DFT results

Q: What does HSE06 give for Cs4MoO5 (I4)?
A: The theoretical E_gap is 4.36 eV.

Q: What does HSE06 give for matlockite-type strontium fluorochloride?
A: The theoretical E_gap is 7.34 eV.

Task: estimate the G0W0 with spin-orbit coupling result for scheelite calcium tungstate.
Answer: theoretical E_gap 6.46 eV

Q: What does r2SCAN give for lead orthovanadate (Pb3V2O8) (R-3m)?
A: The theoretical E_gap is 3.35 eV.

Task: estimate the G0W0 with spin-orbit coupling result for Ca2PBr (R-3m).
Answer: theoretical E_gap 3.08 eV

Q: What does HSE06 give for Pb2DySbO6 (R3) (remark: 4f levels left out)?
A: The theoretical E_gap is 4.09 eV.

Q: What does HSE06 give for Cs2TiOF4 (Pna21)?
A: The theoretical E_gap is 6.50 eV.

Q: What does r2SCAN+rVV10 give for NaCaSb (P63/mmc)?
A: The theoretical E_gap is 0.37 eV.